Simulation summary

1. gas-phase reaction Pt(CO)3(PH3) → Pt(CO)2(PH3) + CO: a collision-limit estimate on CCSD(T)//PBE0-D3(BJ) (remark: not checked against measurements; at the collision or kT/h limit) upper bound on log10(k∞/s⁻¹) at 200 °C 13.0, upper bound on log10(k∞/s⁻¹) at 300 °C 13.1, upper bound on log10(k∞/s⁻¹) at 400 °C 13.1
2. wurtzite GaN alloyed with Sc at 50% of the cation sites, (0001) film at +3% biaxial strain, one quasi-random Ga24Sc24N48 cell, single domain: r2SCAN+rVV10 (remark: this method missed its lab check) effective thin-film piezoelectric coefficient d$_{33}$,f (substrate-clamped, along the surface normal) 33.84 pm/V
3. reaction SiH3SiH* → SiH3* + SiH* on Si/Ti-terminated C54-TiSi2(131) (axes a < b < c): RPBE//rev-vdW-DF2 (remark: an adsorbate has partly split) activation energy (E$_{a}$) relative to the adsorbed reactant state 0.12 eV
4. Al$_{3}$N$_{4}$Y (space group Cm), point defect As$_{\mathrm{N}}$, an ordered alloy, on the 2a site with 4 Al neighbours at a mean 2.02 Å: DD-RSH-CAM (remark: a lower state may be missing; the carriers may be the host's own; a charge may not be stable) (+4/+3) charge transition level above the VBM 0.49 eV, (+4/+3) charge transition level below the CBM 3.77 eV
5. wurtzite-type AlN containing Si at 6.25% of cation sites and charge-balancing cation vacancies at 2.08% of cation sites, (0001) film at -2% biaxial strain, one quasi-random Al44Si3N48 cell, single domain: LDA (remark: not checked against measurements) C$_{11}$ 421 GPa, C$_{12}$ 168 GPa, C$_{13}$ 112 GPa, C$_{33}$ 417 GPa, C$_{44}$ 103 GPa
6. silicon, Au$_{\mathrm{Si}}$–N$_{\mathrm{Si}}$ complex, charge -1, spin 1/2, about Cs symmetry, nucleus: Si with 4 Si at 2.36 Å, 5.87 Å from the atom with the most spin, mean of 2 alike: HSE (remark: the isotropic part lacks core polarization) eigenvalue of A(²⁹Si) closest to zero -9.37 MHz, intermediate-magnitude principal value of the ²⁹Si hyperfine tensor -9.64 MHz, silicon-29 hyperfine interaction along the principal axis of strongest coupling -15.1 MHz
7. single Rh adatom at an A-type step on Rh(111) with Mn in every other edge site: RPBE (remark: the same calculation in r2SCAN+rVV10 missed its lab check on metal adatoms; the adatom is metastable, as it's lower once it enters or rearranges the surface; the added element's arrangement is assumed) atomic adsorption energy at the ascending step edge, relative to the free atom (negative if bound) -4.722 eV
8. clean anatase TiO$_{2}$(101) surface, ordered monolayer of the alcohol C18H38O (R-OH → RO* + H*, R = octadecyl, H* on a surface anion), 5.17 molecules per nm², 2 per cell: rev-vdW-DF2 (remark: this kind of calculation missed its lab check; such changes were mostly too negative; protons moved, so the layer isn't quite the equation's product) ΔWF upon coating (vacuum-level offset, band bending not included) -1.77 eV
9. fluorinated bixbyite In$_{2}$O$_{3}$(111) at 3.4 bridging F per square nanometre, following replacement of 2.3 O per square nanometre by 2 F apiece, reaction O(surface) + 2 HF(g) → 2 F(surface) + H2O(g), 1.78 nm² cell: r2SCAN+rVV10 (remark: not checked against measurements; a rebuilt layer, which a real surface needn't reach) average reaction energy from zero to this coverage -1.56 eV, mean energy change of the reaction on going from 1.7 nm⁻² to this coverage -1.49 eV
10. CH adsorbed on Si-terminated CoSi2(111) precovered with 16.1 Si per nm², 1.12 nm² cell: r2SCAN+rVV10//rev-vdW-DF2 (remark: the same calculation in rev-vdW-DF2 missed its lab check on clean surfaces) E$_{f}$ (vs. CH$_{4}$(g), H$_{2}$(g)) 2.45 eV, change in adsorption energy relative to the clean surface (positive = weaker binding) 0.55 eV
11. bare α-Al$_{2}$O$_{3}$ (0001) substrate, Si atom (in CH3Cl2Si; bonded to C and 2 Cl, and to O of the surface) of reacted SiMeCl3 (split into CH3Cl2Si (on Al and O) and Cl (on Al)), coverage 0.73 per nm²: PBEsol ΔSCF on r2SCAN+rVV10 geometries (remark: not checked against measurements; other products may be lower) core-level Si 2p3/2 binding-energy shift (relative to Si bonded to C and 3 Cl in gaseous SiMeCl3) -1.11 eV
12. Cu at the (10-12)[1-210] symmetric tilt grain boundary in hcp Ru, substituting for Ru, 5.84 solute atoms per nm²: r²SCAN minimum Cu-Ru internuclear distance 2.50 Å, shortest Cu–Cu interatomic distance 2.70 Å, net Bader charge of the Cu solute atom 0.03 e, solute-induced expansion normal to the boundary (relative to the clean boundary) -0.19 Å
13. amorphous phase of In-Ga-Zn-O with 1:1:2 cation stoichiometry, O atom (bonded to 1 In and 3 Zn at 1.85 to 2.24 Å), defect-free, quenched sample 1: HSE06 on r2SCAN geometries (remark: such values missed their lab check; a learned potential made the glass; the sign means little, as η is near 1) ¹⁷O quadrupole coupling C_Q (eQV_zz/h) -2.42 MHz
14. antipolar orthorhombic (Pbca) Hf$_{0.5}$Zr$_{0.5}$O$_{2}$ doped with 12.5 cat.% Gd, charge-compensated by oxygen vacancies on 3.12% of the O sites, stress-free, one quasi-random Hf14Zr14Gd4O62 cell: r2SCAN+rVV10 ECN of Gd 6.7, mean bond length around Gd 2.317 Å, ECN of Hf 6.6, mean bond length around Hf 2.126 Å, ECN of Zr 6.6, mean bond length around Zr 2.143 Å
15. surface reaction H$_{2}$O_ads + Cl_ads → HCl_ads + OH_ads on Si-terminated TaSi$_{2}$(10-12): RPBE//rev-vdW-DF2 (remark: not checked against measurements) energy of reaction with all species adsorbed separately 0.31 eV
16. cyclo[CCCH$_{2}$CHCHCHCHCH]* on Al/Ir-terminated IrAl(110): RPBE//rev-vdW-DF2 (remark: the same calculation in rev-vdW-DF2 missed its lab check) E$_{f}$ (vs. CH$_{4}$(g), H$_{2}$(g)) 10.91 eV